- tetragonal Fe5Al6 [I4/mmm, #139]: DFT (r2SCAN) density 5.18 g/cm³, cohesive energy 4.27 eV/atom
- monoclinic Ag3FeV2O8 [C2/c, #15]: Boltzmann equation in r²SCAN (remark: without scattering by spins) ratio of the lattice thermal conductivity in r2SCAN at 300 K in the best direction to that in the worst 1.43, lattice thermal conductivity in r2SCAN at 300 K in the worst direction 0.75 W/(m K), mean lattice thermal conductivity at 300 K by the Boltzmann equation in r2SCAN 0.91 W/(m K)
- tetragonal Ti3Ru4Si [P4/mmm, #123]: phonons alone in r²SCAN, at 300 K mean free path of electrons at 300 K in r2SCAN 52.7 nm
- SnP2Se6 [R3]: hybrid DFT (HSE06) calculated band gap 1.53 eV